Computed values

amorphous multicomponent oxide with In, Ga and Zn cations in a mole ratio of 2:1:1, O atom (bonded to 2 In, 1 Ga and 1 Zn; 3.38 Å from the defect) at interstitial H (charge -1; as H on metal; nearest metals Ga at 1.6 Å, In at 2.6 Å, Ga at 2.7 Å, Zn at 2.7 Å and Ga at 2.8 Å)
functional: r2SCAN
remark: not checked against measurements; a learned potential made the glass; usually not the lowest form at this charge; without the cell's charged background, about 0.2 eV higher per unit of positive charge; with the core hole its sign may differ
initial-state O 1s binding-energy shift (relative to its element's mean in the defect-free film): 0.32 eV
initial-state O 1s binding-energy shift (relative to the same atom without the defect): -0.12 eV

amorphous InGaZnO4 of low density (5.24 g/cm³), O atom (of those within 4 Å) whose 1s level changes most at an O vacancy (charge +2)
functional: r2SCAN with half a core hole
remark: such values missed their lab check; a learned potential made the glass; some sites aren't minima in HSE06; most sites include a lasting rearrangement of the glass
onset of the O K-edge absorption (where the cross-section reaches 0.25 Mb, with 1 eV broadening, calibrated to ZnO's measured peak, mean over the 3 sites where it's bonded to 2 In, 1 Ga and 1 Zn): 531.26 eV
onset of the O K-edge absorption (where the cross-section reaches 0.25 Mb, with 1 eV broadening, calibrated to ZnO's measured peak, mean over the 4 sites where it's bonded to 2 In and 1 Zn): 531.05 eV
onset of the O K-edge absorption (where the cross-section reaches 0.25 Mb, with 1 eV broadening, calibrated to ZnO's measured peak, mean over the 3 sites where it's bonded to 2 In and 2 Zn): 531.36 eV
onset of the O K-edge absorption (where the cross-section reaches 0.25 Mb, with 1 eV broadening, calibrated to ZnO's measured peak, mean over the 5 sites where it's bonded to 1 In, 1 Ga and 1 Zn): 531.48 eV
centroid of the O K-edge absorption (over 528 to 548 eV, with 1 eV broadening, calibrated to ZnO's measured peak, mean over 35 sites): 538.75 eV
centroid of the O K-edge absorption (over 528 to 548 eV, with 1 eV broadening, calibrated to ZnO's measured peak, lowest of 35 sites): 537.77 eV

amorphous SiO₂ with a surface OH density of 4.1 nm⁻², band of the O-H stretch of weakly hydrogen-bonded OH bonded to Si (one mode per cell) at the reacting site before the step O-H* + (O)2Hf(C5H5)(NMe2)* → (O)3Hf(C5H5)* + HNMe2 (earlier: HfCp(NMe2)3 binds at O-H and loses NMe2 as HNMe2, then the grafted group loses NMe2 as HNMe2 to another O-H), in-plane cell area of 1.5 nm²
functional: PBEsol
remark: not checked against measurements; one small patch, and a learned potential made the glass
infrared intensity (per cell, field normal to the surface): 0.0 km/mol

gas-phase ligand exchange Ir(hfac)(CO)2 + SiH2Cl2 → IrCl(CO)2 + SiH2ClOC(CF3)(CHC(CF3)(O)), hfac: hexafluoroacetylacetonate
functional: ωB97X-D3(BJ)
Ir-Cl distance (new bond in the first product): 2.23 Å
Ir-Cl Mayer bond order (new bond in the first product): 0.98
Hirshfeld charge on the Ir in the first product: 0.11 e
Si-O distance (new bond in the second product): 1.68 Å
Si-O Mayer bond order (new bond in the second product): 1.07
Hirshfeld charge on the Si in the second product: 0.40 e

amorphous multicomponent oxide with In, Ga and Zn cations in a mole ratio of 2:1:2, random O atom, free of defects
functional: LAK with a full core hole on r2SCAN geometries
remark: such values missed their lab check; a learned potential made the glass
centroid of the O K-edge absorption (over 528 to 548 eV, with 1 eV broadening, calibrated to ZnO's measured peak, mean over the 3 sites where it's bonded to 2 In and 2 Ga): 538.45 eV
centroid of the O K-edge absorption (over 528 to 548 eV, with 1 eV broadening, calibrated to ZnO's measured peak, mean over the 5 sites where it's bonded to 2 In, 1 Ga and 1 Zn): 538.48 eV
centroid of the O K-edge absorption (over 528 to 548 eV, with 1 eV broadening, calibrated to ZnO's measured peak, mean over the 8 sites where it's bonded to 2 In and 2 Zn): 538.34 eV
centroid of the O K-edge absorption (over 528 to 548 eV, with 1 eV broadening, calibrated to ZnO's measured peak, mean over the 7 sites where it's bonded to 3 In and 1 Zn): 538.24 eV
centroid of the O K-edge absorption (over 528 to 548 eV, with 1 eV broadening, calibrated to ZnO's measured peak, mean over the 6 sites where it's bonded to 1 In, 1 Ga and 1 Zn): 538.42 eV
centroid of the O K-edge absorption (over 528 to 548 eV, with 1 eV broadening, calibrated to ZnO's measured peak, mean over the 3 sites where it's bonded to 1 In, 1 Ga and 2 Zn): 538.57 eV

pristine Ta(110), ordered monolayer of the thiol C11H24S (R-SH → RS* + ½ H2, R = undecyl), 4.35 × 10¹⁴ molecules/cm², 1 per cell
functional: rev-vdW-DF2
remark: this kind of calculation missed its lab check
monolayer thickness (from the uncoated surface's top atom to the molecules', not counting H): 13.8 Å

a-InGaO (In:Ga = 3:1), O atom (bonded to 3 In and 1 Ga; 3.26 Å from the defect) at an O vacancy (charge 0; the missing O was bonded to 4 In; nearest metals In at 1.8 Å, In at 2.0 Å, In at 2.4 Å, In at 2.6 Å and In at 3.3 Å)
functional: r2SCAN
remark: such values missed their lab check; a learned potential made the glass; it may ionize in a larger cell
quadrupole coupling C_Q of ¹⁷O: 1.34 MHz
field-gradient asymmetry η: 0.26

CH₃C(O)OOH + SiH₂F(SiH₃) → CH₃COOH + SiHF(OH)(SiH₃) (in water), 1 M undissociated species in pure water, implicit solvent only
functional: LC-ωPBE-D3(BJ)/SMD//B3LYP-D4
remark: checked against only a few measurements
Gibbs energy of reaction at 25 °C: -443.2 kJ/mol

pristine Cu(111), intact adsorbed Ge(OMe)4, at a coverage of 1.14/nm²
functional: r2SCAN on r2SCAN+rVV10 geometries
remark: at best metastable, as a reacted form is lower
work function with the adsorbate: 4.28 eV

H-saturated diamond(111) at one H per top C atom, reaction C-H* + ZnEt2 → C-ZnEt* + C2H6 (ligand exchange on a hydrogen-ended surface), A = 0.88 nm² per surface cell
functional: transition-state theory on HSE06-D3(BJ)//r2SCAN+rVV10
remark: not checked against measurements
log10 of the rate of crossing the barrier in s⁻¹ (from the gas at 1 Torr, per free site, 100 °C): -28.9
log10 of the rate of crossing the barrier in s⁻¹ (from the gas at 1 Torr, per free site, 200 °C): -22.7
log10 of the rate of crossing the barrier in s⁻¹ (from the gas at 1 Torr, per free site, 300 °C): -18.5
log10 of the rate of crossing the barrier in s⁻¹ (from the gas at 1 Torr, per free site, 400 °C): -15.6
log10 of the rate constant of crossing the barrier in s⁻¹ (from the adsorbed state, 100 °C): -23.5
log10 of the rate constant of crossing the barrier in s⁻¹ (from the adsorbed state, 200 °C): -15.9

surface reaction CH₃CCHC(CH₂)O* → CH₃CCHCCH₂* + O* over θ-CuAl₂(101) (Al/Cu termination)
functional: rev-vdW-DF2
remark: this method missed its lab check
activation barrier from the adsorbed reactant: 0.46 eV

gaseous SnCl3(NHMe), name: trichloro(methylamido)tin
functional: binary-encounter-Bethe (BEB) theory on G0W0 levels//ωB97X-D3(BJ)
remark: not checked against measurements
electron energy at the peak of the ionization cross section: 70 eV

gas-phase reaction Ru(C2H5)Cp(CO)2 + Si(NH2)(OSiH3)3 → Ru(NHSi(OSiH3)3)Cp(CO)2 + C2H6, second reactant: a molecular model of an amino group on oxide; surface modeled: silicon oxynitride
functional: ωB97M-V//ωB97X-D3(BJ)
remark: not checked against measurements
transition-state enthalpy at 298 K (relative to the separated reactants, singlet path, step 2 of 3): 78.9 kJ/mol

TiRu in Pm-3m, vacancy-assisted zinc migration, occupying the Ru lattice site, associated with a missing Ru atom
functional: PBEsol on r2SCAN geometries
remark: the same calculation in r2SCAN missed its lab check; an upper bound
activation energy of diffusion at a fixed vacancy concentration: 4.03 eV

amorphous HfO₂ with a surface fluorine density of 6.7 nm⁻², C atom (bonded to H and 3 F) of intact adsorbed CHF3, at a coverage of 0.84/nm²
functional: r2SCAN on r2SCAN+rVV10 geometries
remark: one small patch, and a learned potential made the glass; the surface is metastable, as it has a lower form; less sure, as electrons probably drifted into a level that the hole pulls down
Bader charge of C (with the core hole, counting its charge): 0.88 e
adsorbate's gain of Bader electrons with the core hole (which overstates the charge transfer): 0.12

pristine Ru(0001), ordered monolayer of the thiol C6HF5S (R-SH → RS* + ½ H2, R = pentafluorophenyl), 2.65 × 10¹⁴ molecules/cm², 1 per cell
functional: rev-vdW-DF2
remark: not checked against measurements; a ring has leant over, and binds through its carbons
reaction energy per molecule (from the uncoated surface and the gas, negative if favourable): -2.80 eV
reaction energy per area (from the uncoated surface and the gas, negative if favourable): -7.4 eV/nm²

wurtzite gallium nitride in P6₃mc, cadmium-tin pair (Cd_Ga–Sn_Ga), charge 0, atom: Cd with 4 N at 2.16 to 2.21 Å, part of the defect
functional: r2SCAN ΔSCF
remark: such values missed their lab check, which had only other elements
core-level Cd 3d binding-energy shift (relative to Cd on Ga's site at charge -1): 0.46 eV
initial-state part of the Cd 3d shift (relative to Cd on Ga's site at charge -1): 0.47 eV
final-state (screening) part of the Cd 3d shift (relative to Cd on Ga's site at charge -1): -0.01 eV

Si(100)-(2×1), with one H on each dimer atom, etch step (*Si)2(*SiH)Si• + CHF3(g) → (*Si)2(*SiH)SiF + CHF2(g) (the dangling bond taking F from CHF3), 1.18 nm² cell
functional: r2SCAN+rVV10
remark: not checked against measurements
adsorption energy before reaction (negative if bound): -0.21 eV
reaction energy (from the separated reactants to the separated products): -0.38 eV
reaction energy (from the separated reactants to the adsorbed products, before desorption): -0.58 eV
desorption energy of the gaseous product: 0.20 eV

a-GaZnO (Ga:Zn = 1:5), Zn atom (neighbours O at 1.95, 1.97 and 1.98 Å; H at 1.68 Å; nearest metal Zn at 2.96 Å; 1.68 Å from the defect) at an O vacancy holding one H (charge 0; as H on metal; the missing O was bonded to 4 Zn; nearest metals Zn at 2.0 Å, Zn at 2.0 Å, Zn at 2.1 Å, Zn at 2.3 Å and Zn at 3.5 Å)
functional: HSE06 on r2SCAN geometries
remark: a learned potential made the glass; it may ionize in a larger cell; this form is never the stable one in HSE06
net s spin on the atom (in its PAW sphere): 0.006 electrons
net p spin on the atom (in its PAW sphere): 0.008 electrons
net d spin on the atom (in its PAW sphere): 0.003 electrons

gaseous ScCl2(OtBu), name: (tert-butoxo)dichloroscandium
functional: r2SCAN-D4//ωB97X-D3(BJ)
remark: not checked against measurements
vertical ionization energy: 9.67 eV
adiabatic ionization energy: 9.23 eV
vertical electron affinity: 1.04 eV
adiabatic electron affinity: 1.26 eV
anion vertical detachment energy: 1.49 eV

initially unpassivated tungsten (100) surface with fluorine adsorbed to an areal density of 7.5 atoms/nm², reaction 1/2 F2(g) → F(surface), surface area of 0.80 nm² per cell
functional: rev-vdW-DF2//r2SCAN+rVV10
remark: r2SCAN+rVV10 missed its lab check; r2SCAN+rVV10's magnetism here may be an artefact
mean reaction energy (from zero up to this coverage): -4.50 eV
mean reaction energy (from 5.0 per nm² up to this coverage): -4.51 eV

m-zirconia, iridium replacing zirconium, total magnetic moment 0 μB for q = -1 and 1 μB for q = -2
functional: HSE06
remark: a lower electronic state was found; one charge is never the lowest (negative U); one vibration describes it poorly; such values missed their lab check
Huang Rhys factor (charge -1, from the geometry of charge -2): 110
effective phonon energy (charge -1, along the -1/-2 configuration coordinate): 26 meV
effective phonon energy (charge -2, along the -1/-2 configuration coordinate): 17 meV

MFM capacitor at 0 V (ferroelectric: Pca21 Hf₀.₅Zr₀.₅O₂ (111), both electrodes: Pt (111)), 6 cation planes thick, ordered alloy, fcc Pt strained to fit the film, abrupt single-domain model, polarization counted from cubic fluorite, with 1/2 O added for each outermost cation at its top interface, polarized toward the top interface
functional: r2SCAN+rVV10
remark: not checked against measurements; the film became distorted at an interface
mean out-of-plane polar cation-anion offset in the bulk: 0.17 Å

reaction of Nb(CH₃O)₅ with HCOOH to form Nb(CH₃O)₄(HCOO) and CH₃OH in the gas phase
functional: collision theory for hard spheres 5 Å across
remark: not checked against measurements; no saddle was found, and the real rate may be far lower
log10 of an upper bound on the rate constant in cm³ molecule⁻¹ s⁻¹ (100 °C, high-pressure limit): -9.5
log10 of an upper bound on the rate constant in cm³ molecule⁻¹ s⁻¹ (200 °C, high-pressure limit): -9.4
log10 of an upper bound on the rate constant in cm³ molecule⁻¹ s⁻¹ (300 °C, high-pressure limit): -9.4
log10 of an upper bound on the rate constant in cm³ molecule⁻¹ s⁻¹ (400 °C, high-pressure limit): -9.3

gaseous Ru(iPrCp)2, name: bis(isopropylcyclopentadienyl)ruthenium
functional: G0W0@ωB97X-D3(BJ)//ωB97X-D3(BJ)
remark: not checked against measurements
binding energy of occupied level 7 (counted from the highest, with levels of like energy grouped): 12.9 eV
binding energy of occupied level 8 (counted from the highest, with levels of like energy grouped): 13.2 eV
binding energy of occupied level 9 (counted from the highest, with levels of like energy grouped): 13.5 eV
binding energy of occupied level 10 (counted from the highest, with levels of like energy grouped): 13.7 eV
binding energy of occupied level 11 (counted from the highest, with levels of like energy grouped): 14.1 eV
binding energy of occupied level 12 (counted from the highest, with levels of like energy grouped): 14.6 eV

zinc-blende GeSi in F-43m, oxygen replacing germanium, q=-1, 1 unpaired electron, O off its site, interstitial-plus-vacancy-like, ordered cell, phonon–free-carrier scattering off
functional: PBEsol (partly with r2SCAN force constants) + T-matrix and Boltzmann transport
remark: the same calculation in r2SCAN missed its lab check on dopants that give free carriers; leaves out scattering by the defect's spin or reorientation; rough, as it's largely extrapolated to long waves; from a small supercell, whose images affect the defect strongly; the real, disordered material conducts heat much less well; rough, as an atom is too loosely held to be harmonic; the force constants are rough
lattice thermal conductivity at 300 K (1e21 defects/cm³): 8.62 W/(m K)

an O dangling bond (backed by two Al) near the interface of amorphous Al2O3 on monolayer MoS2, 1.7 Å into the amorphous Al2O3 from interface 1, total charge 0, reaction: O-H + H′2 → O-H′ + HH′
functional: r2SCAN+rVV10
remark: one path at one site in one model; an end point may not be fully relaxed; more than one step, with one saddle converged; the path dips below its start; not checked against measurements
forward barrier: 0.98 eV

the reaction Hf(NH2)CpCl* → Hf(NH2)(Cp)* + Cl* on Hf/N-terminated HfN(100)
functional: rev-vdW-DF2
remark: this method puts whole depositions too far uphill
reaction energy (each species adsorbed separately): 0.14 eV

gaseous GaMe2(NMe3), name: dimethyl(trimethylamine)gallium
functional: G0W0@ωB97X-D3(BJ)//ωB97X-D3(BJ)
remark: not checked against measurements
binding energy of occupied level 1 (counted from the highest, with levels of like energy grouped): 5.9 eV
binding energy of occupied level 2 (counted from the highest, with levels of like energy grouped): 8.8 eV
binding energy of occupied level 3 (counted from the highest, with levels of like energy grouped): 9.2 eV
binding energy of occupied level 4 (counted from the highest, with levels of like energy grouped): 10.0 eV
binding energy of occupied level 5 (counted from the highest, with levels of like energy grouped): 12.7 eV
binding energy of occupied level 6 (counted from the highest, with levels of like energy grouped): 13.0 eV

Pd in place of one Ni atom 3.8 Å below the Si-terminated NiSi2(111) surface
functional: rev-vdW-DF2
remark: this method missed its lab check on pure metals
substitution energy (Pd taken from solid Pd, Ni returned to ferromagnetic solid Ni): 0.64 eV

wurtzite-type ZnO with cadmium substituted on 25% of the cation sites, (0001) layer biaxially strained by 0%, one Zn₃₆Cd₁₂O₄₈ quasirandom cell, no configurational averaging
functional: PBEsol
remark: not checked against measurements
lattice constant a: 3.321 Å
lattice constant c: 5.325 Å

boron nitride, primary B recoil, h-BN structure, bonded to 3 N, 192-atom cell, 0 K, r2SCAN+rVV10 lattice parameters, PKA direction [0.37 -1 0.63 0.62] in four-index notation, 58° off-bond, 0.6 Å impact parameter on the N atom 4.1 Å ahead
functional: r2SCAN molecular dynamics
farthest excursion of the struck atom (after a recoil of 24.8 eV): 3.15 Å
farthest excursion of the struck atom (after a recoil of 29.7 eV): 3.62 Å
farthest excursion of the struck atom (after a recoil of 35.7 eV): 4.87 Å
farthest excursion of the struck atom (after a recoil of 39.1 eV): 5.57 Å
farthest excursion of the struck atom (after a recoil of 42.8 eV): 5.72 Å